First-principles data

CsSc13In12Hf5Se36 (P2/m) by r2SCAN+rVV10 -> area-averaged γ of the equilibrium crystal shape (ECS) 0.24 J/m^2, Wulff area ratio A_{hkl}/A_total for the dominant form 73 %, Wulff shape flatness 4.71
NiGe2 (P4/mbm) by r2SCAN -> formation energy from the elements -0.10 eV per atom
Al2GeO5 (C2/c) by r2SCAN -> formation energy from the elements -2.73 eV per atom
Ba2AlSbS5 (Pnma) by HSEsol -> volume 26.4 Å³/atom
TiTlB (Cmcm) by r2SCAN -> formation energy from the elements -0.39 eV per atom
Cd15Zn16InPTe31 (Cm) by HSEsol -> calculated band gap 1.67 eV
Li5Hf13N16 (P2/m) by r2SCAN -> volume 11.0 Å³/atom
BaAl2Si2O8 (P-3) by r2SCAN -> bulk modulus 89 GPa
NiAl2HfO6 (R3) by r2SCAN+U -> volume 9.8 Å³/atom
(111)-oriented HfZr2Ni2 surface (P4/mbm), nonmagnetic calculation by r2SCAN -> E_surf 1.94 J/m^2
TlYW2O8 (I-4) by r2SCAN -> formation energy from the elements -2.48 eV per atom
Mn13Si2I24 (P-3), (01-11) surface by r2SCAN+U+rVV10 (remark: perhaps lowered by a distortion) -> E_surf 0.20 J/m^2